{"compound": "Cd₂SSe", "space_group": "Cm", "system": "Cm-ordered, unlike-pair fraction 56%", "method": "revPBE", "remark": "doubtful: it includes the strain energy of another functional's geometry", "energy difference ΔE with respect to the Cm arrangement having 44% dissimilar-atom pairs [meV/atom]": -1.525}